Simulation summary

crystal; case; theory; remark; stored energy E_stored of the displacement damage after structural relaxation [eV]
Si₃N₄; lattice N atom given an initial recoil energy, β-Si₃N₄ structure, PKA off the threefold axes with 3 Si neighbors, 182-atom supercell, 0 K, recoil direction [0.21 -0.78 0.57 1], 27° from the direction to a bonded neighbor, impact parameter 0.8 Å with the Si atom 1.5 Å ahead, single trajectory, PKA energy 24.8 eV; HSE06 on r2SCAN geometries; not checked against measurements; 9.84